First-principles data

We ran PBEsol on TiSiN2O (space group Cc) (remark: doubtful) and found that its reciprocal of the direction-averaged inverse hole effective mass is 2.247 m_0. We ran LDA on a 2D sheet of Zn3Pb2SiCl18 and found that its reciprocal of the direction-averaged inverse hole effective mass is 2.518 m_0. We ran PBE on YAl3F12 (space group Im-3m) (remark: doubtful) and found that its reciprocal of the direction-averaged inverse hole effective mass is 4.445 m_0. We ran r2SCAN on a 2D sheet of Sn2PtSSe5 (space group Cm) (2 layers) (remark: doubtful) and found that its reciprocal of the direction-averaged inverse hole effective mass is 1.574 m_0.